Computed values

* Na2ScSbSe4 (space group P2/m), Sn substituting for Sb, 1 in 4: r²SCAN (remark: doubtful) net spin magnetic moment per cell 0.348 μB, highest spin moment of any atom 0.069 μB
* AuO (space group I41/a), N substituting for O, 1 in 16: PBEsol net spin magnetic moment per cell 1 μB, highest spin moment of any atom 0.500 μB